| Compound | Space group | Case | expt. | Theory | Remark | Result |
|---|---|---|---|---|---|---|
| rock-salt NaBr | Fm-3m | (001) surface, 15.1 Å film | bulk NaBr (NaCl structure, Fm-3m): band gap 7.5 eV | DFT (PBE) | - | calculated smallest direct gap 4.162 eV |
| beta-InGaO3(001) surface | - | 5.9 Å thick film | - | DFT (PBEsol) | - | electron affinity 5.9 eV |
| EuPbS2 | No. 166 | - | - | MACE-MPA-0 (machine-learned potential) | - | bulk modulus 52 GPa |
| In3Al2BP3Sb3 | No. 157 | - | - | DFT (PBE) | - | hole mass (harmonic mean over directions) 0.171 m_e |
| Hf2CN | No. 10 | neutral V_Hf defect (site 4 of 4), supercell size: 24 atoms, reference: pure elements | - | DFT (PBEsol) | - | formation energy 6.7 eV |
| Hf4CN3 | No. 221 | - | - | optB86b-vdW | - | density of states within about 0.4 eV of the Fermi level 0.258 states/eV per atom; energy of mixing from HfN and HfC in the Fm-3m structure -46.02 meV/atom |
| Bi3SbTe6 | No. 1 | As_Te defect (site 1 of 6), 1 out of 18 | - | optB88-vdW | doubtful: it includes the strain energy of another functional's geometry | substitution energy 1.0 eV |
| YSc3InN5 | No. 160 | Si_N defect (site 4 of 5), 1 out of 15 | - | vdW-DF | doubtful: it includes the strain energy of another functional's geometry | substitution energy 6.1 eV |